formula & case & functional & remark & log10 θeq of the intact molecule at 400 °C, neglecting reactions \\
\hline
bare Mo(110) & MoCl5 adsorbed on a full inhibitor layer of p-toluidine (bound by toluidine → C7H8N* + ½ H2; 2.0 per nm²), 1.54 nm² cell, gas at 10 Pa & transition-state theory on rev-vdW-DF2//r²SCAN+rVV10 & not checked against measurements; the adsorbed precursor is ionized, so this holds only at about one per cell; with estimated vibrations & 0.0 \\